Computed values

ωB97X-D3(BJ) run on product-side complex on the gas-phase ligand-exchange pathway from IrCl3 + AlI3 to IrCl2I + AlClI2, 2S+1 = 3 finished: Mayer BO (Ir-I, longer additional reactant–reactant bond) = 0.41, length of the additional Cl-Al bond between the two reactants = 2.17 Å, order of the additional chlorine-aluminum bond between the two reacting species from Mayer analysis = 0.93, q_Hirshfeld (first reactant fragment) = -0.36 e, net spin population on the first reactant fragment = 1.35